Simulation summary

formula; space group; case; method; adsorption energy of intact H2O (r²SCAN) [eV]
Ti12Tl5C8; R3m; (0001) surface; r2SCAN; -0.15
Ta4Ag3Al4C2; Pm; (001) surface; r2SCAN; -0.51
orthorhombic Nb2BC; Cmcm; (010) slab; r2SCAN; -0.99
tetragonal TiMo2Sb; P4/nmm; (001) slab; r2SCAN; -0.11
orthorhombic Ir6ZnAl5; Cmmm; (201) slab; r2SCAN; -0.53
rhombohedral TaNb2AuC2S; R3m; (0001) slab; r2SCAN; -0.27
Hf3AlN; Cmcm; (130) surface; r2SCAN; -1.03
NiCu44Ge5; Pmm2; (001) surface; r2SCAN; -0.68
orthorhombic TiGeSe3; Fddd; (111) slab; r2SCAN; -0.66
trigonal Ti2HgC; P-3m1; (0001) slab; r2SCAN; -0.25
cubic VNi20Sn2B6; Fm-3m; (111) slab; r2SCAN; -0.64
ScPt6Zn; P4/mmm; (112) surface; r2SCAN; -1.02
hexagonal Nb3C2As; P63/mmc; (0001) slab; r2SCAN; -1.44